Within HISS, a Ge dangling bond back-bonded to three Ge atoms near the GeO2/Ge(111) interface (1.0 Å into the Ge from interface 1, total charge 0, reaction: Ge• + H2 → Ge-H + H) (remark: one path at one site in one model; the released atom ends up bonded, not free; may include a change elsewhere in the stack; the reactants have a lower arrangement; not checked against measurements) is found to have an energy barrier from the initial state to the transition state of 1.22 eV and a reaction energy ΔEr (EFS − EIS) of 0.03 eV.
Within r²SCAN, an O atom (bonded to 1 In and 3 Zn; 3.30 Å from the defect) at an O vacancy with one H 2.9 Å away (charge -1; as H on metal; the missing O was bonded to 1 In and 3 Zn; the metals nearest to the vacant site are Zn at 1.5 Å, Zn at 1.6 Å, Zn at 1.9 Å, In at 2.7 Å and In at 2.9 Å) in amorphous In-Zn oxide (In:Zn = 1:2) (remark: not checked against measurements; a learned potential made the glass; metals trap two of the electrons, and in HSE06 such forms are almost never as stable as charge +1; without the cell's charged background, about 0.2 eV higher per unit of positive charge; with the core hole its sign may differ) is found to have an initial-state contribution to the O 1s binding energy shift from the average over O atoms in the defect-free film of 0.33 eV and an O 1s binding energy shift without final-state effects, relative to the same atom in the absence of the defect of -0.09 eV.
Within r²SCAN, a Zn atom (bonded to 4 O; 2.90 Å from the defect) at interstitial H (charge -1; as H on metal; nearest metals Zn at 1.7 Å, Ga at 1.7 Å, Zn at 2.5 Å, Zn at 2.9 Å and Zn at 3.1 Å) in amorphous indium gallium zinc oxide with an atomic ratio of In:Ga:Zn = 1:3:6 (remark: not checked against measurements; a learned potential made the glass; usually not the lowest form at this charge; without the cell's charged background, about 0.2 eV higher per unit of positive charge; with the core hole its sign may differ) is found to have an initial-state contribution to the Zn 1s binding energy shift from the average over Zn atoms in the defect-free film of -0.22 eV and a Zn 1s binding energy shift without final-state effects, relative to the same atom in the absence of the defect of -0.07 eV.
C incorporated on the N sublattice in aluminum nitride (charge +5, C relaxed off the site, like an interstitial beside a vacancy, no free-carrier scattering, averaged over directions) was studied in r²SCAN + T-matrix and Boltzmann transport (remark: this method missed its lab check on dopants that give free carriers; the defect's scattering is probably a little low), where its critical defect concentration for a 10% drop in κL at 300 K equals 2.1e+18 cm⁻³ and its critical defect concentration for a 50% drop in κL at 300 K equals 2.7e+19 cm⁻³.
Within HSE06-D3(BJ) on r²SCAN+rVV10 geometries, a PtSSe (S-Pt-Se from the bottom) on PtSe2 bilayer sliding from AbC AcB to AbC BaC stacking (sites lettered from the bottom, anions in capitals, strained to a common lattice) (remark: not checked against measurements) is found to have a change in the electrostatic potential offset (upper vacuum plateau minus lower) of -186.7 mV and a 2D ferroelectric polarization (half the magnitude of the out-of-plane dipole change per area on switching) of 0.826 pC/m.
Within binary-encounter-Bethe (BEB) theory on Hartree-Fock orbitals with an ωB97M-V threshold, gaseous IrBr(CO)3 (name: bromotricarbonyliridium) (remark: not checked against measurements) is found to have a total electron impact ionisation cross-section at 10 eV of 0.143 Å².
A complex of Lu incorporated on the Hf sublattice and W incorporated on the Hf sublattice in monoclinic hafnia (charge 0, spin 1/2, about C1 symmetry, nucleus: O with 1 W at 1.93 Å and 2 Hf at 2.15 to 2.17 Å, 1.93 Å from the atom with the most spin) was studied in r²SCAN on HSE06 geometries, where its local spin population from Voronoi analysis equals 0.030 electrons.
Within HSE06 on r²SCAN geometries, a Zn atom (bonded to 4 O; 3.53 Å from the defect) at an O vacancy holding one H (charge +1; as H on metal; the missing O was bonded to 1 In and 3 Zn; nearest metals Zn at 2.0 Å, Zn at 2.1 Å, In at 2.4 Å, Zn at 2.8 Å and Zn at 3.4 Å) in non-crystalline In-Zn oxide of metal composition In:Zn = 1:3 (remark: such values missed their lab check; a learned potential made the glass) is found to have a ⁶⁷Zn quadrupolar coupling constant C_Q of 16.6 MHz.
A Zn atom (bonded to 2 C, and to O and 2 Zn of the surface) of intact adsorbed ZnEt2 on hydroxylated wurtzite ZnO(0001) with a bridging OH density of 5.6 × 10¹⁴ cm⁻² (coverage 0.92 per nm²) was studied in r²SCAN+rVV10 (remark: the slab has an unscreened polarization field; at best metastable, as a reacted form is lower; a bond of the surface opens), where its d_min(Zn–C) equals 2.02 Å, its max. Zn-C bond distance equals 2.09 Å, its Zn–O(surf) bond length equals 1.91 Å, its shortest bond length Zn-Zn (to the surface) equals 2.60 Å, its longest bond length Zn-Zn (to the surface) equals 2.63 Å and its vertical distance above the highest heavy atom of the adsorbate-free surface equals 0.6 Å.
an overlayer of CH3CH(CH2)CH3 on Al-terminated NiAl(100) (1.0 nm² cell) was studied in optB88-vdW//rev-vdW-DF2 (remark: not checked against measurements), where its E_form per adsorbate (mean, 1.0 nm⁻², reference states CH4(g), H2(g)) equals 1.40 eV, its E_form per adsorbate (mean, 2.0 nm⁻², reference states CH4(g), H2(g)) equals 1.38 eV, its E_form per adsorbate (mean, 3.0 nm⁻², reference states CH4(g), H2(g)) equals 1.35 eV, its E_form per adsorbate (mean, 4.0 nm⁻², reference states CH4(g), H2(g)) equals 1.37 eV and its E_form per adsorbate (mean, 5.0 nm⁻², reference states CH4(g), H2(g)) equals 1.72 eV.
HfO2 (polar orthorhombic, No. 29) doped with Y and Mo on 12.5% and 6.25% of the cation sites respectively (stress-free, one quasi-random Hf26Y4Mo2O64 cell, uniform polarization reversal with oxygen crossing the cation planes, through Pbcm) was studied in LDA (remark: not checked against measurements), where its energy of the switched state relative to the initial state, with the dopant sites unchanged equals 2.3 meV per formula unit and its ferroelectric polarization Ps along c, half of the total reversal 2P_s equals 70.2 μC/cm².
Within r²SCAN, an O atom (bonded to 2 Ga and 1 Zn; 3.62 Å from the defect) at interstitial H (charge -1; as a hydroxyl; nearest metals Ga at 2.3 Å, Ga at 2.4 Å, Ga at 2.6 Å, Ga at 2.7 Å and Zn at 3.1 Å) in non-crystalline Ga-Zn oxide of metal composition Ga:Zn = 5:1 (remark: not checked against measurements; a learned potential made the glass; metals trap two of the electrons; without the cell's charged background, about 0.2 eV higher per unit of positive charge; with the core hole its sign may differ) is found to have an initial-state contribution to the O 1s binding energy shift from the average over O atoms in the defect-free film of -0.58 eV and an O 1s binding energy shift without final-state effects, relative to the same atom in the absence of the defect of 0.04 eV.
interstitial H in amorphous In-Si-Zn oxide (In:Si:Zn = 3:1:2) (mean over sites, Fermi level at the conduction band minimum, against ½H2) was studied in HISS (remark: a learned potential made the glass; not checked against measurements; some of its traps are shallow in r2SCAN, and may ionise in a larger cell), where its defect formation energy E^f[X^q] for q = -1 equals 0.10 eV.
the gas-phase adduct of W(CO)5 with PH3 preceding oxidative addition to form WH(PH2)(CO)5 (singlet) was studied in ωB97X-D3(BJ), where its r(P–H) of the scissile bond equals 1.41 Å, its Mayer bond order of the P–H bond broken in the reaction equals 0.94, its d(W–P) for the bond formed by the reaction equals 2.46 Å, its Mayer bond index of the W-P bond that the reaction creates equals 0.80, its d(W–H) for the bond formed by the reaction equals 3.38 Å and its Mayer bond index of the W-H bond that the reaction creates equals 0.00.
Within HSE06, a V_O–F pair near the orthorhombic Hf0.5Zr0.5O2(100)/amorphous SiO2 heterointerface (5.7 Å into the amorphous SiO2 from interface 1) (remark: one site in one model; includes a wider rearrangement of the stack; not checked against measurements) is found to have a binding energy with respect to atomic F (positive = exothermic binding), q = +1 → +1 of 5.45 eV, a binding energy (positive if bound) relative to a free F atom (Fermi level at the VBM of orthorhombic Hf0.5Zr0.5O2) of 2.07 eV and a binding energy (positive if bound) relative to a free F atom (Fermi level at mid-gap of orthorhombic Hf0.5Zr0.5O2) of 4.86 eV.
As incorporated on the Ga sublattice in gallium phosphide (net spin 1 μB at charge +1 and 0 μB at charge 0) was studied in DD-r²SCAN (remark: such values missed their lab check), where its 0 K emission peak width (FWHM) for capture of a CBM electron by the +1 charge state equals 0.18 eV and its luminescence band width at 0 K for capture of a hole by the defect with charge 0 equals 0.17 eV.
BaZrO3 perovskite with 2 Nb on Zr sites and 1 barium vacancy per 8 f.u. (lowest arrangement found, stress-free, space group R-3m, pseudocubic axes a ≤ b ≤ c) was studied in PBEsol on r²SCAN+rVV10 geometries (remark: this method missed its lab check), where its clamped-ion permittivity ε∞,a equals 5.12, its b-axis optical permittivity equals 5.12 and its ε∞ (E ∥ c) equals 5.12.
F incorporated on the As sublattice in gallium arsenide (net spin 0 μB at charge +2 and 1 μB at charge +1) was studied in HISS (remark: one charge is never the lowest (negative U); such values missed their lab check), where its ΔE_rel at q = +2, initial geometry q = +1 equals 0.61 eV, its Huang-Rhys parameter for charge state +2, from the relaxed geometry of charge state +1 equals 42, its ħω_eff, charge state q = +2, along the +2/+1 configuration coordinate equals 14 meV, its ΔE_rel at q = +1, initial geometry q = +2 equals 0.37 eV, its Huang-Rhys parameter for charge state +1, from the relaxed geometry of charge state +2 equals 26 and its ħω_eff, charge state q = +1, along the +2/+1 configuration coordinate equals 14 meV.
Within HSE06, Ag incorporated on the Hf sublattice in ordered Hf0.5Zr0.5O2 (Pc) (polar orthorhombic phase, Hf and Zr in alternate (001) planes, charge +1, spin 1, about C1 symmetry) (remark: a lower, rearranged state exists) is found to have a total silver spin population of 0.07 electrons, a total hafnium spin population of -0.02 electrons, a total oxygen spin population of 1.99 electrons and a total zirconium spin population of -0.04 electrons.
A complex of N incorporated on the O sublattice and an Y-site vacancy in C-type yttria (charge +1, spin 1/2, on the Y site with 6 O at a mean 2.28 Å, about C1 symmetry, nucleus: Y with 6 O at 2.21 to 2.43 Å and 1 N at 2.87 Å, 2.87 Å from the atom with the most spin) was studied in HSE06 (remark: the isotropic part lacks core polarization), where its ⁸⁹Y hyperfine A-tensor eigenvalue of smallest magnitude equals 3.14 MHz, its intermediate-magnitude principal value of the ⁸⁹Y hyperfine tensor equals 4.27 MHz and its largest-magnitude principal value of the ⁸⁹Y hyperfine tensor equals 4.57 MHz.
Within HSE06-D3(BJ)//r²SCAN+rVV10, the reaction O-AlMeCl* + N2O → O-AlCl(OMe)* + N2 (oxidant's insertion; following O-H* + AlMe2Cl → O-AlMeCl* + CH4; the grafted Al is bonded to one O and one OH of the surface) on α-cristobalite SiO2(101) surface with 4.9 single silanol groups/nm² (1.63 nm² cell) (remark: not checked against measurements) is found to have an energy barrier relative to the adsorbed reactants of 2.03 eV, a transition state energy ETS referenced to the non-interacting reactants of 1.75 eV, a ΔE‡_rev (adsorbed products → TS) of 5.32 eV and an overall kinetic barrier (largest E_later − E_earlier over all pairs of states, counting desorption) of 2.03 eV.
Within PBE0-D3(BJ)/SMD//B3LYP-D4, the breaking of the Ga-N bond in a cluster model of GaN, GaF2(H2O)-NHGa(OH)2(H2O), on reaction with H3PO4 in the aqueous phase (3 further explicit waters, etchant at 1 mol/L, a path on which the metal first binds the new group) (remark: this method missed its lab check; the metal has fewer neighbors than in many solids, so may react far more easily than its film; the metal may hold too few waters; ωB97M-V's barriers on metals are below measured ones; forms with a further bridge, which can be much lower, were left out) is found to have a ΔG‡ at 25 °C (maximum rise in G from the reactants or any prior minimum) of 62.1 kJ/mol and a log₁₀(k_TST/s⁻¹) per bond (25 °C, [etchant] = 1 M) of 1.9.
Within PBEsol, ZrO2:Ti (Pca2₁, Ti on 12.5% of cation sites) ((111) film at +2% biaxial strain, one quasi-random Zr28Ti4O64 cell, lowest unconstrained path found for polarization reversal in 32 formula units) (remark: not checked against measurements; the polar phase is strongly distorted) is found to have an energy barrier for polarization reversal of 3.5 meV per formula unit.
Within RPBE//rev-vdW-DF2, the reaction Ni(CH2CHCH2)(Cp)* → Ni(CH2CCH2)(Cp)* + H* on Ni-terminated δ-Ni2Si(100) (axes b < a < c) precovered with 5.7 CH3 per nm² (1.05 nm² cell) (remark: the layer rearranges into a higher form than its reference, and a lower one may exist; it binds differently on the clean surface) is found to have a change in transition-state energy from the clean surface, with both energies relative to the gas of 1.14 eV.